Calculated properties

Within PBEsol, O-site Si (3-fold site) in strontium tin oxide (SrSnO3) (Imma) (1 in 18) is found to have an energy of substitution of 7.42 eV.
Within TM, Ti-site Bi in intermetallic TiAu4 (C2/m) (1 in 6) (remark: doubtful: it includes the strain energy of another functional's geometry) is found to have an energy of substitution of 2.13 eV.
Ge-site Si (next to 2 Co and 4 Fe) in iron cobalt germanide (Fe5CoGe6) (P2/m) (1 in 12) was studied in MACE-MPA-0 (machine-learned potential), where its energy of substitution equals -0.42 eV.
Ir-site Rh in yttrium iridium silicide (Y2IrSi2) (C2/m) (1 in 6) was studied in PBEsol, where its energy of substitution equals -0.06 eV.
Within optB88-vdW, Co-site Fe in intermetallic NbCoAl5 (P4/mmm) (1 in 4) (remark: doubtful: it includes the strain energy of another functional's geometry) is found to have an energy of substitution of 0.31 eV.
Within MS1, Bi substituting for Se (site 6 of 7) in W3MoSSe7 (Pm) (1 in 14) (remark: doubtful: it includes the strain energy of another functional's geometry) is found to have an energy of substitution of 2.21 eV.
Al-site Ge in intermetallic Hf2Cr3Al (R-3m) (1 in 4) was studied in r2SCAN, where its energy of substitution equals -0.61 eV.
Within SCAN, Bi substituting for Mg in chalcopyrite MgSiAs2 (I-42d) (1 in 16) (remark: doubtful: it includes the strain energy of another functional's geometry) is found to have an energy of substitution of 3.26 eV.